{"compound": "NbW2Mo", "space_group": "F-43m", "method": "HISS", "volume [Å³ per atom]": 16.0}
{"compound": "Sr2CaPbTe4", "space_group": "P2/m", "system": "uniaxial strain ε = +1% along [001]", "method": "GGA-PBEsol", "volume [Å³ per atom]": 34.4}
{"compound": "Li2MgCdN2", "space_group": "R3m", "method": "LDA", "volume [Å³ per atom]": 11.0}
{"compound": "Al2In2N2PAs", "space_group": "Pmm2", "system": "(100) biaxial strain, ε = +2%", "method": "MACE-MPA-0 (machine-learned potential)", "remark": "doubtful: it relaxed to a cell whose proportions differ from the given one's by over 8%", "volume [Å³ per atom]": 17.9}
{"compound": "Cu3AsSe4", "space_group": "P-43m", "system": "0.5 GPa", "method": "PBEsol+D3(BJ)", "volume [Å³ per atom]": 20.2}
{"compound": "GaAl2BP4", "space_group": "R3m", "method": "r²SCAN", "volume [Å³ per atom]": 18.3}
{"compound": "YNi2Zn4", "space_group": "I4/mmm", "method": "r2SCAN+rVV10", "volume [Å³ per atom]": 14.3}
{"compound": "vacancy-ordered double perovskite Rb2TeBr6", "space_group": "Fm-3m", "method": "GGA-PBEsol", "volume [Å³ per atom]": 34.2}